Crystal, Space group, System, Functional, Remark, Result
amorphous In-Ga-O with In:Ga = 1:5, -, "O atom (bonded to 1 In and 2 Ga; 3.97 Å from the defect) at interstitial H (charge +1; as a hydroxyl; nearest metals Ga at 2.4 Å, Ga at 2.5 Å, In at 2.5 Å, Ga at 2.7 Å and Ga at 3.3 Å)", DFT (r2SCAN), "not checked against measurements; a learned potential made the glass; without the cell's charged background, about 0.2 eV higher per unit of positive charge; with the core hole its sign may differ", initial-state O 1s binding-energy shift (relative to its element's mean in the defect-free film) 0.41 eV; initial-state O 1s binding-energy shift (relative to the same atom without the defect) 0.12 eV
4H-SiC, -, "complex of a C vacancy defect and H in an interstitial position, C(h) site, total magnetization 1 μ_B (q = +2) and 0 μ_B (q = +1), metastable structure at q = +1", HISS + one-dimensional multiphonon theory with HSE06 coupling, "one charge is never the lowest (negative U); other routes probably dominate; such values missed their lab check badly, and real capture can be far faster", direct multiphonon capture cross-section at 300 K (hole capture at charge +1) 1.1e-20 cm²
surface reaction RhF6_ads → RhF5_ads + F_ads on Rh(111) with 9.9 × 10¹⁴ cm⁻² of preadsorbed O, -, A = 1.01 nm², harmonic transition-state theory on r2SCAN+rVV10//rev-vdW-DF2, "the same calculation in rev-vdW-DF2 missed its lab check on clean surfaces' barriers; the barrier may be too high, as the path starts above the reactants' lowest state; the energy of spin polarization is rev-vdW-DF2's; the layer rearranges into a higher form than its reference, and a lower one may exist; the search may have missed a lower arrangement of the layer; any barrier to entering the layer is left out; no saddle was found on the path; the slab's lower magnetic state isn't used; may be too fast, as any rise to the separated fragments isn't counted", "log10 of the reaction probability per collision from the gas (300 °C, if the layer doesn't block it) 0.0"
clean (-111) face of HfO2 in the monoclinic phase, -, "S atom (bonded to 2 C, and to Hf of the surface) of intact adsorbed thiophene, adsorbate coverage of 0.76 per nm²", HSE06 ΔSCF on r2SCAN+rVV10 geometries, "its lab check passed, but had no case like this", "core-level S 2p3/2 binding energy (from the vacuum level of the adsorbate-free surface, calibrated to one measured line) 169.76 eV"
homogeneous gas reaction in which Hf(CH3)2F2 and Al(CH3)3 swap ligands to yield Hf(CH3)3F and Al(CH3)2F, -, -, collision-limit rate theory on CCSD(T)//ωB97X-D3(BJ), "not checked against measurements; no saddle was found, and the real rate may be far lower", "log10 of an upper bound on the rate constant in cm³ molecule⁻¹ s⁻¹ (100 °C, high-pressure limit) -12.9; log10 of an upper bound on the rate constant in cm³ molecule⁻¹ s⁻¹ (200 °C, high-pressure limit) -11.9; log10 of an upper bound on the rate constant in cm³ molecule⁻¹ s⁻¹ (300 °C, high-pressure limit) -11.3; log10 of an upper bound on the rate constant in cm³ molecule⁻¹ s⁻¹ (400 °C, high-pressure limit) -10.9"
c-BN, -, "complex of C incorporated on the B sublattice and O incorporated on the N sublattice, charge -1, spin 1/2, about Cs symmetry, nucleus: N with 4 B at 1.54 to 1.59 Å, 2.42 Å from the atom with the most spin", PBEsol on HSE06 geometries, -, isotropic ¹⁴N hyperfine coupling a 5.19 MHz; axial ¹⁴N hyperfine coupling b (A∥ = a + 2b) 0.77 MHz; quadrupole coupling eQVzz/h of ¹⁴N -0.53 MHz; net spin on the atom (in its Voronoi cell) 0.015 electrons
the gas-phase protolysis IrF6 + (CH3)2NNH2 → Ir(CH3N(CH3)NH)F5 + HF, -, -, ωB97X-D3(BJ), -, "activation entropy at 298 K and 1 bar (from separated reactants, quartet path) -131.4 J/(mol K); zero-point contribution to the activation enthalpy (from separated reactants, quartet path) -5.4 kJ/mol"
polar o-Hf0.5Zr0.5O2 co-doped on the cation sublattice with Sr (6.25%) and Nb (12.5%), -, "fully relaxed, single Hf13Zr13Nb4Sr2O64 SQS", hybrid DFT (HSE06), -, mean static permittivity (at fixed strain) 28.6; static permittivity along the long axis a (at fixed strain) 22.0; static permittivity along b (at fixed strain) 32.9; static permittivity along the polar axis c (at fixed strain) 31.1
am-Ga2O3, -, "O atom (neighbours Ga at 1.82 Å (which has 4 O), Ga at 1.86 Å (5 O), Ga at 2.16 Å (5 O)), defect-free cell from quench 6, reconstructed into a lower-energy geometry, 1 eV spectral smearing, energy scale anchored to the experimental peak of ZnO", r2SCAN with a full core hole, not checked against measurements; a learned potential made the glass, peak cross-section of the O K-edge absorption (1st of 3 peaks) 0.97 Mb; peak cross-section of the O K-edge absorption (2nd of 3 peaks) 0.78 Mb; peak cross-section of the O K-edge absorption (3rd of 3 peaks) 0.35 Mb
hexagonal MoC, P-6m2, Ta incorporated on the Mo sublattice, optB86b-vdW on r2SCAN geometries, not checked against measurements, solution energy (against bulk Ta and bulk Mo) -0.19 eV
"a-InGaZnO4 (low density, 4.75 g/cc)", -, "mean spectrum of 8 random O atoms, quenched structure 8, no defects, broadening of 1 eV, energy axis shifted so the ZnO peak matches experiment", r2SCAN with a full core hole, not checked against measurements; a learned potential made the glass, peak cross-section of the O K-edge absorption (1st of 2 peaks) 0.81 Mb; peak cross-section of the O K-edge absorption (2nd of 2 peaks) 0.87 Mb
elementary step SiBr3Cl* → SiBr3* + Cl* on Si-terminated MoSi2(10-11) (hexagonal phase), -, -, RPBE//rev-vdW-DF2, "the surface itself rearranges; the reactant is unbound in this method, so this means little", activation barrier from the adsorbed reactant 1.21 eV
wurtzite GaN, P63mc, "complex of Mn incorporated on the Ga sublattice and Si incorporated on the Ga sublattice, charge 0, spin 5/2, about Cs symmetry, nucleus: Ga with 4 N at 1.91 to 1.96 Å, 3.18 Å from the atom with the most spin", hybrid DFT (HSE06), -, quadrupole coupling eQVzz/h of ⁶⁹Ga -11.1 MHz; field-gradient asymmetry η 0.30; net spin on the atom (in its Voronoi cell) 0.009 electrons; net s spin on the atom (in its PAW sphere) 0.002 electrons; net p spin on the atom (in its PAW sphere) 0.003 electrons; net d spin on the atom (in its PAW sphere) 0.002 electrons
H loss from adsorbed C2H2 to give CHC* and H* on Al/Ir-terminated IrAl(110) with 15.6 atoms/nm² of predeposited Al, -, A = 1.02 nm², RPBE//rev-vdW-DF2, -, "activation barrier from the adsorbed reactant 1.79 eV; reverse activation barrier from the separately adsorbed products 0.80 eV; energy of the transition state relative to the gas-phase reactant 0.40 eV; energy of the transition state less that on the clean surface, both relative to the gas 0.78 eV"
bare a-Al2O3 surface, -, "surface Al atom (bonded to 4 O, and to Cl of the adsorbate; 1.0 Å below the adsorbate-free surface's top heavy atom) beside intact adsorbed BCl3, adsorbate coverage of 0.90 per nm²", r2SCAN+rVV10, "one small patch, and a learned potential made the glass; at best metastable, as a reacted form is lower; a bond of the surface opens", shortest bond length Al-O 1.77 Å; longest bond length Al-O 1.91 Å; bond length Al-Cl (to the adsorbate) 2.40 Å
isolated Zn adatom on Ru(10-10), -, -, transition-state theory on RPBE with PBEsol's prefactor, the same calculation in r2SCAN+rVV10 missed its lab check on barriers; the program warned about an electronic state; the slab's magnetism may be an artefact, rate per path of hopping in the easiest direction (25 °C) 5.1e+08 s⁻¹; rate per path of hopping in the easiest direction (100 °C) 3.1e+09 s⁻¹; rate per path of hopping in the easiest direction (250 °C) 2.5e+10 s⁻¹; rate per path of hopping in the easiest direction (400 °C) 7.7e+10 s⁻¹
bare anatase-phase TiO2 (101) substrate, -, "C atom (bonded to O and 2 C, and to O of the surface) of intact adsorbed hexafluoroacetylacetone (enol), adsorbate coverage of 0.86 per nm²", PBEsol ΔSCF on r2SCAN+rVV10 geometries, "its lab check passed, but had no case like this; at best metastable, as a reacted form is lower", "core-level C 1s binding energy (from the vacuum level of the adsorbate-free surface, calibrated to one measured line) 293.87 eV"
amorphous In-Zn-O with In:Zn = 1:2, -, "O atom (bonded to 4 Zn; 3.91 Å from the defect) at an O vacancy with one H 3.9 Å away (charge -1; as H on metal; the missing O was bonded to 1 In and 3 Zn; the metals nearest to the vacant site are In at 1.7 Å, Zn at 1.8 Å, In at 2.4 Å, In at 2.5 Å and Zn at 3.2 Å)", HSE06 on r2SCAN geometries, "such values missed their lab check; a learned potential made the glass; it may ionize in a larger cell; metals trap two of the electrons, and in HSE06 such forms are almost never as stable as charge +1; includes a lasting rearrangement of the glass", quadrupole coupling C_Q of ¹⁷O -3.19 MHz
gas-phase ligand exchange via proton transfer WBr5 + CH3CH(CH3)OH → W(CH3CH(CH3)O)Br4 + HBr, -, -, transition-state theory with Eckart tunneling on ωB97M-V//ωB97X-D3(BJ), "this method missed its lab check on rates; overstated, as the saddle lies below the reactants; strong spin-orbit coupling is left out", "log10 of the reaction probability per collision (100 °C, high-pressure limit) -4.4; log10 of the reaction probability per collision (200 °C, high-pressure limit) -4.9; log10 of the reaction probability per collision (300 °C, high-pressure limit) -5.2; log10 of the reaction probability per collision (400 °C, high-pressure limit) -5.4"
HCOOH on Ir(211) precovered with C5HF6O2 (hfac) at 1.6 per nm², -, "1.82 nm² cell, hfac: hexafluoroacetylacetonate", r2SCAN+rVV10//rev-vdW-DF2, the same calculation in rev-vdW-DF2 missed its lab check on clean surfaces; the clean surface's cell may differ in width, change in adsorption energy from the clean surface (positive if weaker) -0.36 eV
"NH2/NH-terminated β-Si3N4(0001) (6.0 NH2 nm⁻², 6.0 NH nm⁻²)", -, "band of the N-C stretch of CH2 bonded to C and N (mixed with the C-C stretch of CH3 bonded to C; rock of CH3 bonded to C; the lower in wavenumber of 2 such; one mode per cell) at the reacting site after the step N-H* + Hf(NEtMe)4 → N-Hf(NEtMe)3* + HNEtMe, simulation cell of 1.5 nm²", r2SCAN+rVV10, not checked against measurements; the product may have lower forms, "infrared intensity (per cell, field normal to the surface) 0.4 km/mol"
first-order saddle point on the gas-phase protolysis pathway from BBr3 + CH3SH to BBr2SCH3 + HBr, -, singlet pathway, ωB97X-D3(BJ), -, magnitude of the imaginary frequency 967 cm-1; total Hirshfeld charge on the first reactant's atoms -0.21 e
amorphous InGaZnO_x (In/Ga/Zn molar ratio 1/4/1), -, "H atom (neighbours Zn at 1.83 Å (which has 3 O), In at 2.00 Å (5 O), Zn at 2.21 Å (4 O); nearest O at 2.62 and 2.67 Å) at an O vacancy holding one H (charge -1; as H on metal; the missing O was bonded to 1 In, 1 Ga and 2 Zn; nearest metals Zn at 1.9 Å, Zn at 2.0 Å, Ga at 2.2 Å, In at 2.2 Å and Ga at 3.4 Å)", LAK on r2SCAN geometries, "such values missed their lab check, which had only other elements; a learned potential made the glass; metals trap two of the electrons, and in HSE06 such forms are almost never as stable as charge +1; includes a lasting rearrangement of the glass", quadrupole coupling C_Q of ²H 0.037 MHz; field-gradient asymmetry η 0.40
amorphous InGaZnO_x (In/Ga/Zn molar ratio 1/1/4), -, "Zn atom (with a share of the trapped electrons; neighbours O at 2.03, 2.03 and 2.04 Å; nearest metal Zn at 2.67 Å; 1.66 Å from the defect) at an O vacancy with one H 3.4 Å away (charge -1; as H on metal; the missing O was bonded to 1 Ga and 2 Zn; the metals nearest to the vacant site are Zn at 1.6 Å, Zn at 1.7 Å, Zn at 2.1 Å, Zn at 2.2 Å and Zn at 3.3 Å)", r2SCAN ΔSCF, "not checked against measurements; a learned potential made the glass; it may ionize in a larger cell; metals trap two of the electrons, and in HSE06 such forms are almost never as stable as charge +1; includes a lasting rearrangement of the glass; without the cell's charged background, about 0.2 eV higher per unit of positive charge", core-level Zn 2p binding-energy shift (relative to its element's mean in the defect-free film) -0.01 eV